Relaxed structures from a DFT study of a regular Al-O bond near the interface of Al2O3 on 4H-SiC(0001)

They can include metastable forms and reference structures, such as a clean host or a free molecule. Learned potentials proposed many of the starting structures, and made any amorphous part.

A reaction's end (Al50C75H6O82Si75), relaxed in r2SCAN:
288
Lattice="11.0974 0 0 -0.4268 11.0892 0 0.2194 0.2714 24.2736" pbc="T T T"
C 8.171 0.778 0.123
C 10.32 3.06 0.223
C 7.311 3.728 0.217
C 4.276 4.419 0.175
C 6.479 6.639 0.227
C 0.431 8.189 0.203
C 5.576 9.612 0.177
C 0.05 0.071 0.294
C 5.168 1.501 0.315
C 3.422 7.493 0.28
C 8.669 8.896 0.258
C 2.581 10.457 0.286
C 2.207 2.316 0.375
C 1.285 5.216 0.372
C 9.453 5.963 0.424
Si 6.477 0.249 0.801
Si 8.601 2.502 0.792
Si 5.603 3.254 0.841
Si 4.734 6.171 0.765
Si 6.883 8.385 0.788
Si 0.452 1.822 0.883
Si 7.725 5.433 0.902
Si 1.695 6.998 0.864
Si 3.916 9.19 0.9
Si 0.866 9.879 0.882
Si 8.993 10.665 0.854
Si 3.485 1.055 0.981
Si 2.631 4.038 0.997
Si 10.698 4.723 1.048
Si 9.908 7.683 0.984
C 6.464 0.287 2.723
C 8.596 2.511 2.726
C 5.598 3.26 2.748
C 4.73 6.215 2.705
C 6.901 8.43 2.711
C 3.468 1.049 2.825
C 0.487 1.794 2.778
C 2.612 4.016 2.844
C 7.728 5.462 2.788
C 1.744 6.957 2.773
C 9.877 7.697 2.839
C 3.885 9.194 2.775
C 0.909 9.915 2.775
C 9.018 10.658 2.754
C 10.713 4.731 2.88
Si 1.751 0.549 3.416
Si 9.865 1.294 3.393
Si 6.888 2.02 3.363
Si 3.908 2.781 3.432
Si 8.992 4.226 3.43
Si 6.013 4.988 3.385
Si 3.041 5.751 3.412
Si 8.156 7.196 3.403
Si 5.181 7.939 3.356
Si 2.181 8.683 3.409
Si 10.294 9.432 3.416
Si 7.312 10.154 3.374
Si 4.339 10.902 3.41
Si 0.905 3.503 3.458
Si 0.055 6.47 3.458
C 1.757 0.554 5.306
C 9.868 1.299 5.294
C 6.881 2.031 5.272
C 3.9 2.778 5.315
C 0.909 3.508 5.334
C 9.005 4.245 5.317
C 6.018 4.997 5.285
C 3.041 5.742 5.306
C 0.055 6.471 5.335
C 8.156 7.211 5.296
C 5.175 7.949 5.268
C 2.186 8.687 5.304
C 10.296 9.438 5.305
C 7.308 10.162 5.277
C 4.325 10.907 5.298
Si 6.459 0.307 5.91
Si 3.468 1.05 5.924
Si 0.478 1.783 5.937
Si 8.58 2.522 5.925
Si 5.611 3.272 5.916
Si 2.618 4.013 5.936
Si 10.718 4.742 5.944
Si 7.727 5.488 5.92
Si 4.749 6.232 5.921
Si 1.763 6.966 5.944
Si 9.864 7.711 5.928
Si 6.877 8.442 5.914
Si 3.897 9.181 5.921
Si 0.907 9.919 5.931
Si 9.011 10.664 5.919
C 6.45 0.311 7.795
C 3.467 1.058 7.807
C 0.483 1.786 7.822
C 8.577 2.53 7.813
C 5.615 3.283 7.804
C 2.618 4.015 7.821
C 10.721 4.746 7.827
C 7.738 5.5 7.803
C 4.75 6.238 7.811
C 1.762 6.963 7.829
C 9.866 7.719 7.807
C 6.874 8.448 7.802
C 3.892 9.19 7.818
C 0.911 9.916 7.817
C 9.009 10.669 7.807
Si 8.144 0.803 8.439
Si 5.18 1.554 8.421
Si 2.195 2.29 8.448
Si 10.288 3.014 8.44
Si 7.319 3.79 8.448
Si 4.329 4.511 8.436
Si 9.443 5.998 8.443
Si 8.577 8.944 8.441
Si 10.726 11.144 8.441
Si 1.333 5.238 8.461
Si 6.461 6.723 8.451
Si 3.467 7.465 8.455
Si 0.477 8.191 8.453
Si 5.604 9.679 8.451
Si 2.611 10.43 8.453
C 8.124 0.803 10.335
C 5.18 1.575 10.293
C 10.277 3.005 10.322
C 4.329 4.511 10.33
C 9.459 6.017 10.315
C 6.466 6.724 10.34
C 0.483 8.182 10.347
C 8.569 8.952 10.326
C 10.729 11.132 10.327
C 2.199 2.304 10.36
C 7.331 3.817 10.36
C 1.332 5.228 10.367
C 3.459 7.47 10.356
C 5.598 9.681 10.352
C 2.609 10.452 10.36
Si 0.478 1.779 10.909
Si 8.56 2.524 10.902
Si 5.631 3.295 10.903
Si 10.694 4.746 10.946
Si 4.763 6.241 10.943
Si 3.889 9.201 10.942
Si 8.996 10.674 10.913
Si 6.41 0.322 10.978
Si 3.492 1.099 10.961
Si 2.626 4.028 10.95
Si 7.787 5.559 11.026
Si 1.754 6.944 10.972
Si 9.858 7.737 10.959
Si 6.866 8.442 10.993
Si 0.909 9.897 10.964
H 0.508 1.732 12.385
H 4.737 6.215 12.435
O 10.587 4.695 12.531
O 9.058 10.746 12.55
O 6.182 0.382 12.61
O 3.645 1.215 12.645
O 8.445 2.467 12.563
O 5.636 3.258 12.569
O 2.78 4.053 12.633
O 1.825 6.895 12.638
O 9.731 7.911 12.614
O 6.872 8.295 12.615
O 3.83 9.323 12.579
O 0.878 9.685 12.608
O 7.99 5.736 12.656
Al 4.209 10.899 13.44
Al 4.076 3.013 13.555
Al 8.131 7.418 13.555
Al 9.573 1.072 13.749
Al 9.38 4.127 13.677
Al 1.932 8.465 13.729
Al 10.137 9.449 13.701
Al 6.907 2.411 13.766
H 5.603 8.511 13.847
Al 2.509 5.431 13.957
O 10.341 2.64 14.141
O 10.476 11.128 14.409
O 7.982 1.066 14.61
O 7.759 3.802 14.586
O 8.666 8.903 14.616
O 2.699 10.118 14.561
O 5.203 2.149 14.663
O 3.931 4.472 14.727
O 2.795 7.062 14.776
O 5.227 8.418 14.759
O 0.411 8.733 14.78
O 2.029 1.668 14.91
Al 1.093 11.055 14.881
O 1.244 4.544 14.984
O 9.756 5.28 15.045
H 5.339 7.491 14.996
Al 0.709 2.792 15.086
O 7.571 6.816 15.228
O 5.064 10.805 15.164
Al 7.936 5.145 15.739
Al 6.711 11.261 15.81
Al 0.115 5.487 16.011
Al 3.895 9.533 15.969
Al 4.783 1.302 16.178
Al 8.106 8.39 16.227
Al 4.429 4.354 16.419
Al 2.79 7.132 16.55
O 10.939 2.364 16.645
Al 0.35 8.613 16.615
O 0.573 10.655 16.612
O 0.931 6.882 16.678
O 6.228 4.398 16.768
O 2.296 8.875 16.779
O 6.422 1.414 16.926
O 7.322 10.018 16.889
O 4.442 7.901 17.009
O 3.497 11.059 17.023
O 4.058 2.72 17.095
O 9.667 8.46 17.151
O 8.892 5.062 17.314
O 3.214 5.468 17.266
Al 0.237 0.918 17.574
Al 6.843 2.968 17.712
O 0.339 4.673 17.655
O 7.267 7.432 17.724
Al 10.037 3.546 17.773
Al 1.962 10.413 17.806
O 8.523 2.636 18.127
Al 5.615 7.741 18.295
O 1.855 1.065 18.363
Al 1.877 5.119 18.432
Al 8.63 6.469 18.364
Al 3.293 2.074 18.541
O 9.642 11.201 18.541
O 0.572 9.031 18.603
Al 7.112 10.301 18.692
O 5.554 9.459 18.926
Al 9.892 9.061 18.977
O 10.648 2.577 19.24
O 2.394 3.513 19.203
O 2.69 9.956 19.328
Al 9.148 1.444 19.412
O 6.15 3.447 19.373
O 9.815 7.224 19.42
O 4.6 1.164 19.478
O 7.368 0.797 19.569
O 5.359 6.429 19.577
O 8.179 9.281 19.612
O 1.693 6.404 19.682
Al 4.294 10.449 19.659
O 8.13 5.49 19.768
Al 1.775 8.401 19.825
Al 6.473 5.091 19.975
Al 1.03 2.801 20.114
Al 5.925 2.018 20.453
O 3.365 8.101 20.62
Al 9.435 6.27 20.922
O 10.2 9.681 20.944
O 1.53 1.332 21.04
Al 4.414 6.876 21.105
O 9.625 1.14 21.207
O 0.69 4.15 21.186
Al 1.509 5.791 21.426
Al 8.512 9.171 21.407
O 4.501 10.311 21.431
O 1.359 9.093 21.513
Al 10.738 11.326 21.489
O 4.436 2.531 21.613
O 3.419 5.444 21.615
O 11.028 6.831 21.73
O 8.286 7.38 21.715
O 7.213 2.325 21.795
O 6.455 5.128 21.807
O 5.729 7.87 21.871
O 9.259 4.672 22.015
Al 3.018 9.316 22.038
O 7.268 10.348 21.97
Al 2.996 1.42 22.122
Al 8.266 0.929 22.383
Al 7.668 3.938 22.527
Al -0.006 8.509 22.522
Al 5.749 9.594 22.483
Al 3.945 4.039 22.619
Al 6.889 6.774 22.576
Al 10.851 4.176 22.73
O 2.757 10.944 23.038
O 0.389 0.348 23.144
O 3.511 8.018 23.122
O 9.366 9.139 23.116
O 2.605 2.8 23.172
O 1.224 5.242 23.218
H 5.363 1.765 23.494
H 9.726 6.279 23.61

A reaction's end (Al50C75H6O82Si75), relaxed in r2SCAN:
288
Lattice="11.0974 0 0 -0.4268 11.0892 0 0.2194 0.2714 24.2736" pbc="T T T"
C 8.164 0.788 0.124
C 10.309 3.067 0.214
C 7.299 3.739 0.219
C 4.266 4.429 0.178
C 6.466 6.649 0.229
C 0.421 8.201 0.203
C 8.661 8.907 0.248
C 5.567 9.621 0.179
C 0.043 0.079 0.297
C 5.157 1.506 0.317
C 3.407 7.501 0.279
C 2.573 10.465 0.298
C 2.2 2.324 0.37
C 1.273 5.223 0.368
C 9.44 5.97 0.426
Si 6.469 0.256 0.801
Si 8.588 2.51 0.79
Si 5.591 3.26 0.84
Si 4.72 6.178 0.762
Si 6.874 8.393 0.786
Si 0.443 1.829 0.877
Si 7.71 5.44 0.903
Si 1.68 7.004 0.863
Si 3.905 9.194 0.901
Si 0.856 9.885 0.889
Si 8.982 10.671 0.853
Si 3.474 1.062 0.987
Si 2.619 4.043 0.995
Si 10.684 4.728 1.044
Si 9.894 7.692 0.977
C 6.445 0.282 2.724
C 8.577 2.507 2.727
C 4.71 6.21 2.705
C 6.882 8.425 2.712
C 3.449 1.044 2.83
C 0.468 1.789 2.776
C 5.578 3.254 2.75
C 2.591 4.009 2.844
C 7.707 5.457 2.79
C 1.722 6.951 2.773
C 9.855 7.692 2.837
C 3.866 9.187 2.777
C 0.889 9.909 2.781
C 8.999 10.652 2.755
C 10.692 4.725 2.878
Si 1.73 0.543 3.417
Si 9.844 1.287 3.391
Si 6.867 2.012 3.364
Si 3.886 2.775 3.434
Si 8.97 4.219 3.43
Si 5.991 4.98 3.385
Si 3.018 5.743 3.411
Si 8.134 7.189 3.403
Si 5.16 7.931 3.355
Si 2.161 8.674 3.409
Si 10.272 9.424 3.417
Si 7.291 10.147 3.374
Si 4.32 10.894 3.411
Si 0.883 3.496 3.458
Si 0.031 6.462 3.456
C 1.728 0.537 5.308
C 9.84 1.282 5.295
C 6.852 2.01 5.276
C 3.869 2.759 5.317
C 0.878 3.492 5.338
C 8.976 4.226 5.319
C 5.988 4.976 5.286
C 3.01 5.722 5.307
C 0.023 6.453 5.336
C 8.127 7.19 5.299
C 5.147 7.927 5.268
C 2.158 8.666 5.304
C 10.267 9.418 5.307
C 7.28 10.143 5.278
C 4.297 10.887 5.3
Si 6.43 0.284 5.915
Si 3.439 1.028 5.926
Si 0.448 1.765 5.939
Si 8.55 2.502 5.926
Si 5.579 3.248 5.918
Si 2.587 3.993 5.94
Si 10.685 4.724 5.949
Si 7.695 5.464 5.922
Si 4.717 6.207 5.92
Si 1.73 6.943 5.942
Si 9.832 7.69 5.929
Si 6.847 8.422 5.91
Si 3.869 9.158 5.917
Si 0.878 9.897 5.929
Si 8.982 10.645 5.917
C 6.416 0.274 7.805
C 3.432 1.023 7.809
C 0.447 1.759 7.825
C 8.541 2.499 7.817
C 5.573 3.244 7.804
C 2.579 3.983 7.828
C 10.678 4.722 7.838
C 7.694 5.462 7.81
C 4.708 6.198 7.811
C 1.72 6.928 7.828
C 9.826 7.688 7.813
C 6.838 8.416 7.8
C 3.858 9.153 7.813
C 0.876 9.884 7.815
C 8.975 10.642 7.807
Si 8.111 0.773 8.443
Si 5.144 1.517 8.431
Si 10.248 2.986 8.446
Si 4.291 4.465 8.447
Si 6.415 6.691 8.438
Si 3.424 7.428 8.444
Si 0.439 8.158 8.448
Si 8.536 8.919 8.434
Si 2.579 10.39 8.448
Si 10.693 11.113 8.436
Si 2.161 2.254 8.452
Si 7.268 3.744 8.455
Si 1.292 5.203 8.472
Si 9.392 5.969 8.452
Si 5.564 9.636 8.455
C 8.09 0.766 10.342
C 5.142 1.516 10.302
C 10.235 2.975 10.332
C 4.285 4.447 10.346
C 9.384 5.991 10.344
C 6.406 6.682 10.321
C 3.402 7.417 10.335
C 8.525 8.928 10.324
C 2.576 10.39 10.348
C 10.697 11.095 10.32
C 2.168 2.25 10.363
C 7.265 3.751 10.364
C 1.279 5.181 10.383
C 0.441 8.142 10.351
C 5.555 9.614 10.368
Si 0.444 1.743 10.903
Si 8.518 2.49 10.918
Si 4.697 6.186 10.906
Si 9.818 7.723 10.918
Si 8.971 10.653 10.915
Si 6.376 0.262 10.969
Si 3.458 1.025 10.959
Si 5.571 3.22 10.985
Si 2.581 3.971 10.975
Si 10.632 4.718 10.962
Si 7.687 5.484 10.996
Si 1.71 6.895 10.98
Si 6.836 8.38 10.989
Si 3.836 9.13 10.953
Si 0.879 9.863 10.96
H 0.473 1.693 12.374
H 4.666 6.171 12.39
O 10.45 4.732 12.54
O 6.182 0.26 12.593
O 3.605 1.067 12.63
O 8.434 2.449 12.582
O 5.554 3.109 12.645
O 2.705 3.973 12.648
O 7.692 5.561 12.638
O 1.786 6.868 12.64
O 9.678 8.042 12.623
O 6.969 8.185 12.62
O 3.73 9.193 12.602
O 0.875 9.662 12.598
O 9.067 10.75 12.554
H 8.689 8.088 12.76
Al 4.26 10.766 13.475
Al 9.581 1.103 13.722
Al 3.816 2.715 13.711
Al 9.346 4.057 13.718
Al 6.93 6.784 13.717
Al 1.944 8.492 13.682
Al 6.858 2.334 13.83
Al 10.112 9.548 13.79
Al 2.557 5.372 13.949
O 10.373 2.635 14.111
H 4.638 6.869 14.371
O 10.573 11.22 14.36
O 7.969 0.989 14.561
O 7.739 3.766 14.64
O 5.47 6.425 14.563
O 2.726 10.183 14.58
O 2.14 1.845 14.714
O 5.145 1.797 14.663
O 2.866 7.094 14.723
O 3.859 4.267 14.762
O 0.377 8.743 14.792
O 8.47 9.396 14.763
O 5.288 10.165 14.942
Al 1.186 11.198 14.851
Al 0.733 2.881 15.039
O 1.258 4.611 14.967
O 9.809 5.099 15.132
O 7.88 6.834 15.247
Al 7.075 10.514 15.187
Al 8.038 5.112 15.836
Al 0.159 5.519 16.039
Al 3.937 9.606 16.024
Al 8.187 8.367 16.259
Al 5 1.429 16.374
Al 4.564 4.482 16.369
Al 2.872 7.199 16.502
O 11.034 2.435 16.609
Al 0.416 8.649 16.634
O 0.686 10.825 16.584
O 1.013 6.922 16.658
O 6.367 4.477 16.806
O 2.342 8.94 16.784
O 4.542 8.031 16.869
O 7.274 9.934 16.876
O 3.648 11.122 16.957
O 6.534 1.513 17.096
O 4.164 2.852 17.136
O 9.738 8.49 17.131
O 3.325 5.577 17.257
O 9.024 5.126 17.389
Al 0.333 1.054 17.648
O 0.455 4.715 17.678
O 7.316 7.415 17.714
Al 6.953 3.034 17.784
Al 10.152 3.599 17.787
Al 2.054 10.533 17.763
Al 5.668 7.821 18.224
O 2.009 1.169 18.346
O 8.641 2.752 18.25
Al 1.984 5.204 18.433
Al 8.68 6.52 18.408
O 9.726 11.222 18.527
Al 3.41 2.213 18.585
O 0.593 9.103 18.575
Al 7.084 10.407 18.596
O 5.561 9.508 18.928
Al 9.903 9.18 18.953
O 10.836 2.494 19.151
O 2.492 3.615 19.255
O 2.729 10.018 19.287
Al 9.212 1.457 19.417
O 6.193 3.521 19.412
O 4.659 1.211 19.494
O 5.372 6.51 19.544
O 9.828 7.326 19.453
O 7.425 0.855 19.601
O 8.174 9.388 19.558
O 1.725 6.472 19.684
Al 4.322 10.493 19.685
O 8.151 5.558 19.8
Al 1.786 8.483 19.806
Al 6.488 5.174 19.977
Al 1.127 2.848 20.126
Al 6.002 2.058 20.445
O 3.367 8.174 20.624
Al 9.445 6.342 20.943
O 10.197 9.743 20.932
O 1.584 1.364 21.05
Al 4.414 6.933 21.074
O 9.675 1.214 21.21
O 0.679 4.191 21.162
Al 1.512 5.838 21.422
Al 8.504 9.228 21.357
Al 11.205 0.279 21.487
O 1.355 9.172 21.5
O 4.497 10.364 21.455
O 4.465 2.572 21.62
O 3.428 5.493 21.61
O -0.055 6.881 21.74
O 8.269 7.444 21.708
O 7.244 2.369 21.812
O 6.457 5.185 21.81
O 5.714 7.919 21.879
O 9.263 4.726 22.028
O 7.276 10.398 21.966
Al 3.052 1.444 22.13
Al 3.015 9.35 22.055
Al 8.295 0.971 22.377
Al 7.67 3.989 22.528
Al -0.008 8.566 22.519
Al 5.76 9.641 22.484
Al 3.953 4.077 22.611
Al 6.881 6.825 22.577
Al 10.85 4.194 22.72
O 0.385 0.342 23.148
O 3.475 8.031 23.125
O 9.362 9.171 23.106
O 2.756 10.966 23.057
O 2.615 2.818 23.171
O 1.223 5.249 23.21
H 5.356 1.773 23.496
H 9.71 6.285 23.613

A reaction's end (Al50C75H6O82Si75), relaxed in HSE06:
288
Lattice="11.0974 0 0 -0.4268 11.0892 0 0.2194 0.2714 24.2736" pbc="T T T"
C 8.17 0.784 0.129
C 10.319 3.07 0.231
C 7.31 3.734 0.224
C 4.277 4.425 0.185
C 6.479 6.645 0.235
C 0.429 8.197 0.207
C 5.576 9.617 0.187
C 0.049 0.078 0.293
C 5.168 1.509 0.325
C 3.422 7.504 0.286
C 8.67 8.901 0.256
C 2.582 10.467 0.279
C 2.209 2.324 0.374
C 1.283 5.223 0.368
C 9.454 5.969 0.431
Si 6.477 0.255 0.81
Si 8.601 2.509 0.8
Si 4.732 6.18 0.775
Si 6.886 8.392 0.797
Si 0.453 1.829 0.887
Si 5.602 3.261 0.853
Si 7.726 5.439 0.91
Si 1.695 7.005 0.87
Si 3.913 9.2 0.91
Si 0.867 9.889 0.888
Si 8.993 10.67 0.86
Si 3.483 1.062 0.99
Si 2.629 4.045 1.002
Si 9.907 7.691 0.99
Si 10.7 4.731 1.057
C 6.464 0.294 2.728
C 8.597 2.518 2.73
C 4.731 6.223 2.711
C 6.901 8.437 2.716
C 3.468 1.056 2.833
C 0.487 1.8 2.781
C 5.599 3.268 2.756
C 2.612 4.023 2.849
C 7.728 5.469 2.794
C 1.744 6.965 2.777
C 9.877 7.704 2.845
C 3.885 9.203 2.782
C 0.91 9.922 2.779
C 9.018 10.665 2.758
C 10.714 4.739 2.887
Si 1.752 0.556 3.419
Si 9.866 1.301 3.395
Si 6.889 2.027 3.366
Si 3.908 2.789 3.435
Si 8.993 4.233 3.433
Si 6.013 4.996 3.389
Si 3.041 5.759 3.415
Si 8.156 7.204 3.406
Si 5.181 7.948 3.359
Si 2.182 8.69 3.412
Si 10.295 9.44 3.418
Si 7.312 10.161 3.377
Si 4.34 10.91 3.415
Si 0.906 3.509 3.461
Si 0.056 6.478 3.462
C 1.758 0.562 5.307
C 9.869 1.307 5.295
C 6.882 2.039 5.272
C 3.9 2.786 5.317
C 0.91 3.515 5.336
C 9.006 4.252 5.318
C 6.018 5.006 5.286
C 3.042 5.75 5.308
C 0.056 6.479 5.337
C 8.157 7.218 5.297
C 5.175 7.957 5.268
C 2.187 8.694 5.305
C 10.298 9.446 5.305
C 7.31 10.17 5.277
C 4.326 10.915 5.3
Si 6.461 0.315 5.908
Si 3.468 1.057 5.923
Si 0.479 1.79 5.937
Si 8.58 2.53 5.923
Si 5.613 3.28 5.915
Si 2.619 4.021 5.936
Si 10.719 4.75 5.943
Si 7.728 5.496 5.919
Si 4.749 6.241 5.92
Si 1.763 6.973 5.944
Si 9.865 7.719 5.926
Si 6.878 8.45 5.911
Si 3.898 9.189 5.92
Si 0.909 9.926 5.93
Si 9.012 10.672 5.918
C 6.452 0.32 7.791
C 3.468 1.066 7.804
C 0.485 1.793 7.82
C 8.578 2.538 7.809
C 5.616 3.291 7.801
C 2.618 4.024 7.82
C 10.722 4.755 7.824
C 7.739 5.508 7.799
C 4.75 6.247 7.808
C 1.763 6.97 7.828
C 9.867 7.727 7.804
C 6.875 8.457 7.796
C 3.894 9.199 7.815
C 0.912 9.923 7.814
C 9.011 10.678 7.804
Si 8.146 0.812 8.434
Si 5.181 1.562 8.414
Si 2.197 2.298 8.444
Si 10.289 3.022 8.432
Si 7.321 3.799 8.445
Si 4.33 4.519 8.43
Si 9.443 6.006 8.438
Si 6.462 6.733 8.443
Si 0.477 8.198 8.448
Si 8.578 8.951 8.435
Si 5.606 9.689 8.444
Si 2.612 10.438 8.449
Si 10.728 11.15 8.436
Si 1.334 5.246 8.46
Si 3.468 7.475 8.451
C 8.127 0.813 10.328
C 5.182 1.584 10.284
C 10.278 3.012 10.31
C 4.331 4.52 10.322
C 9.46 6.025 10.308
C 6.466 6.735 10.326
C 3.46 7.482 10.349
C 0.483 8.188 10.34
C 8.569 8.96 10.317
C 5.603 9.694 10.341
C 10.732 11.138 10.32
C 2.201 2.312 10.354
C 7.334 3.827 10.355
C 1.331 5.236 10.367
C 2.608 10.461 10.354
Si 0.478 1.786 10.896
Si 8.564 2.533 10.894
Si 5.634 3.303 10.893
Si 2.631 4.036 10.943
Si 10.689 4.75 10.938
Si 4.764 6.251 10.928
Si 9.857 7.745 10.949
Si 3.896 9.216 10.93
Si 9 10.681 10.902
Si 6.413 0.335 10.967
Si 3.495 1.107 10.952
Si 7.785 5.573 11.017
Si 1.757 6.955 10.965
Si 6.867 8.45 10.983
Si 0.91 9.901 10.96
H 0.503 1.74 12.371
H 4.743 6.222 12.419
O 10.564 4.682 12.52
O 9.064 10.747 12.537
O 6.192 0.412 12.598
O 3.651 1.225 12.634
O 8.455 2.47 12.555
O 5.643 3.259 12.558
O 2.794 4.059 12.625
O 7.97 5.763 12.639
O 1.828 6.906 12.628
O 9.727 7.917 12.602
O 6.867 8.306 12.602
O 3.857 9.351 12.561
O 0.877 9.679 12.601
Al 4.221 10.914 13.426
Al 4.093 3.014 13.539
Al 8.12 7.423 13.539
Al 9.573 1.051 13.747
Al 6.91 2.396 13.75
Al 9.391 4.083 13.677
Al 1.917 8.452 13.729
Al 10.131 9.44 13.691
H 5.57 8.496 13.836
Al 2.513 5.408 13.962
O 10.35 2.61 14.141
O 10.467 11.106 14.41
O 2.695 10.092 14.549
O 7.98 1.056 14.601
O 7.764 3.793 14.571
O 8.662 8.895 14.607
O 5.202 2.136 14.651
O 3.932 4.453 14.727
O 5.203 8.405 14.746
O 2.783 7.039 14.77
O 0.409 8.735 14.778
O 2.014 1.626 14.918
Al 1.082 11.017 14.881
O 1.248 4.513 14.981
O 9.77 5.233 15.05
H 5.336 7.49 15.003
Al 0.712 2.76 15.094
O 7.595 6.807 15.223
O 5.061 10.799 15.152
Al 7.966 5.135 15.723
Al 6.707 11.256 15.803
Al 0.126 5.458 16.011
Al 3.885 9.521 15.95
Al 4.78 1.29 16.17
Al 8.115 8.382 16.222
Al 4.427 4.33 16.419
Al 2.788 7.116 16.543
Al 0.352 8.599 16.615
O 0.569 10.633 16.618
O 10.943 2.348 16.655
O 0.926 6.865 16.666
O 6.218 4.373 16.769
O 2.291 8.857 16.771
O 6.419 1.407 16.917
O 7.322 10.014 16.882
O 4.438 7.891 17.003
O 3.498 11.04 17.01
O 4.05 2.698 17.095
O 9.67 8.453 17.15
O 8.89 5.055 17.315
O 3.21 5.452 17.264
Al 0.244 0.9 17.579
Al 6.844 2.957 17.712
O 0.341 4.658 17.655
O 7.267 7.431 17.718
Al 10.04 3.532 17.777
Al 1.968 10.393 17.8
O 8.525 2.626 18.128
Al 5.614 7.738 18.287
O 1.86 1.037 18.368
Al 1.878 5.103 18.434
Al 8.624 6.462 18.362
Al 3.288 2.055 18.543
O 9.647 11.195 18.545
O 0.572 9.014 18.612
Al 7.116 10.294 18.687
O 5.559 9.452 18.926
Al 9.891 9.048 18.974
O 2.385 3.493 19.204
O 10.645 2.573 19.251
O 2.704 9.925 19.315
Al 9.149 1.432 19.413
O 6.154 3.443 19.378
O 9.805 7.219 19.419
O 4.598 1.153 19.487
O 7.371 0.79 19.563
O 5.36 6.426 19.575
O 8.187 9.286 19.615
O 1.696 6.386 19.685
Al 4.297 10.437 19.663
O 8.126 5.492 19.77
Al 1.773 8.395 19.836
Al 6.474 5.088 19.978
Al 1.023 2.799 20.129
Al 5.921 2.018 20.456
O 3.35 8.082 20.645
Al 9.428 6.276 20.924
O 10.201 9.673 20.967
O 1.526 1.333 21.057
Al 4.416 6.866 21.102
O 9.619 1.127 21.211
O 0.69 4.147 21.203
Al 1.509 5.786 21.428
Al 8.508 9.173 21.413
O 4.492 10.295 21.435
O 1.359 9.1 21.52
Al 10.732 11.322 21.503
O 4.431 2.527 21.621
O 3.421 5.439 21.625
O 11.027 6.832 21.728
O 8.28 7.384 21.717
O 7.211 2.323 21.797
O 6.455 5.127 21.809
O 5.723 7.859 21.877
O 9.253 4.681 22.02
O 7.258 10.343 21.976
Al 2.995 1.421 22.136
Al 3.016 9.308 22.05
Al 8.259 0.924 22.387
Al 7.667 3.939 22.532
Al -0.014 8.517 22.523
Al 5.739 9.582 22.494
Al 3.95 4.037 22.631
Al 6.889 6.771 22.583
Al 10.844 4.2 22.742
O 3.526 8.04 23.149
O 9.352 9.133 23.133
O 2.762 10.947 23.056
O 0.38 0.336 23.155
O 2.615 2.797 23.192
O 1.221 5.255 23.231
H 5.363 1.776 23.505
H 9.725 6.285 23.617
